First-principles data

NaSeO4 [P-1] by DFT (r2SCAN) (remark: without LO-TO splitting) -> top zone-centre optical mode 962 cm^-1
tetragonal ordered BeSn<sub>0.5</sub>Si<sub>0.5</sub>P<sub>2</sub> [I-4], +3% (001) biaxial strain by DFT (r2SCAN) (remark: without LO-TO splitting) -> top zone-centre optical mode 564 cm^-1